Simulation summary

Q: What does r²SCAN give for Ni4Pt2Pd2Co (Imm2)?
A: The magnetic moment is 0.75 μB/atom.

Q: What does HSE06 give for ordered CsAl0.5Ga0.5H2 (Pm)?
A: The theoretical band gap is 1.55 eV.

Q: What does LDA give for Ca_In^{0} in InZn3Ca4 (I4/mmm) (32-atom cell)?
A: The density of states within about 0.4 eV of the Fermi level is 0.688 states/eV per atom.

Task: estimate the PBEsol result for HgTm (Pm-3m).
Answer: density of states within about 0.2 eV of the Fermi level 4.465 states/eV per atom, mean Fermi velocity 0.873 10⁵ m/s, spin polarisation near the Fermi level -87.55 % and largest spin moment on one atom 1.273 μB

Q: What does MACE-MPA-0 (machine-learned potential) give for Ni_Co (site 2 of 4) in Pt2Co7Mn3 (Pm) (1 in 14)?
A: The substitution energy is -0.17 eV.

Q: What does r²SCAN give for the (11-20) face of Hf3N (R-3c) (11.0 Å film)?
A: The density of states within about 0.2 eV of the Fermi level is 0.715 states/eV per atom.

Q: What does mTASK give for Br_S (site 1 of 3) in GaBa2LiS4 (P21/m) (1 in 16)?
A: The net spin moment of the cell is 1 μB and the largest spin moment on one atom is 0.372 μB.

Task: estimate the PBEsol result for the (11-20) face of HgCaO2 (P63/mmc) (5.3 Å film).
Answer: surface energy 0.64 J/m2